Calculated properties

When Pd on the Rh site (next to 4 Mg and 4 Y) in MgY2Rh3 (P-3m1, no. 164) (1-in-18 replacement) is calculated with MACE-MPA-0 (machine-learned potential), the energy of substitution is -0.23 eV.
When Be substituting for Ga (site 7 of 7) in Ga7P2As3Sb2 (P1) (1 in 14) is calculated with PBEsol, the energy of substitution is 0.39 eV.
We ran r2SCAN on Sr substituting for Y in AlB2-type YB2 (P6/mmm) (1 in 8) and found that its energy of substitution is 3.03 eV.
We ran PBEsol on Ag on the Pt site (site 2 of 4) in Ti2Pt9Pd (P4/mmm, no. 123) (1-in-18 replacement) and found that its energy of substitution is 0.97 eV.
We ran vdW-DF-C09 on Y on the La site in LaCuHf2N4 (Cmcm, no. 63) (1-in-6 replacement) (remark: doubtful: it includes the strain energy of another functional's geometry) and found that its energy of substitution is -0.06 eV.
We ran SG4 on Cd on the Ag site (next to 3 La and 6 Mg) in MgLaAg (P31m, no. 157) (1-in-9 replacement) and found that its energy of substitution is 0.05 eV.
We ran r2SCAN on Fe on the vanadium site in LiVSe2 (R3m, no. 160) (1-in-7 replacement) (remark: doubtful: the cells may be in different spin or electronic states, so their differences needn't come from the stated change) and found that its energy of substitution is 0.21 eV.
We ran BLYP on Cd on the Nb site in NbTe4 (C2/c, no. 15) (1-in-6 replacement) (remark: doubtful: it includes the strain energy of another functional's geometry) and found that its energy of substitution is 1.97 eV.
When Lu substituting for Sn in Ni3Sn (P63/mmc) (1 in 6) is calculated with PET-MAD-S 1.6 (machine-learned potential), the energy of substitution is -0.66 eV.
We ran r2SCAN-L on Li substituting for Zr in cubic BaZrO3 (Pm-3m) (1 in 8) (remark: doubtful: it includes the strain energy of another functional's geometry) and found that its energy of substitution is 11.05 eV.
We ran HSE06 on Zr on the Hf site in Hf2TaRu (P4/mmm, no. 123) (1-in-16 replacement) (remark: doubtful: it includes the strain energy of another functional's geometry) and found that its energy of substitution is 0.02 eV.
When Ta on the Hf site in HfTe2 (P63mc, no. 186) (1-in-8 replacement) is calculated with PET-OMat-S (machine-learned potential) (remark: doubtful: it includes the strain energy of another functional's geometry), the energy of substitution is 1.69 eV.